{"formula": "S2Se4Sn2Zr", "sg": "P3m1", "case": "uniaxially strained by -1.2% along [0001]", "xc": "rVV10", "calculated bandgap [eV]": 0.39}